Computed values

GGA-PBEsol gives LiSrZnF6 [P312] a volume of 13.3 Å³/atom.
r²SCAN gives the (0001) surface of Zn4Al3 [P63/m] (11.5 Å film) a calculated band gap of 0.00 eV.
DFT-LDA gives a neutral F interstitial in K2Li2PbO4 [C2/m] (periodic cell with 27 atoms) a net spin moment of the cell of 1 μB and a largest spin moment on one atom of 0.514 μB.
DFT-LDA gives a Sb atom occupying a Si lattice site in MoNi2Si2 [P4/mbm] (on 1 of 12 sublattice sites) (remark: doubtful: it includes the strain energy of another functional's geometry) a substitution energy of 2.71 eV.